AlB2-type ScZn₂
functional: DFT (LDA)
remark: without LO-TO splitting
top optical phonon: 236 cm-1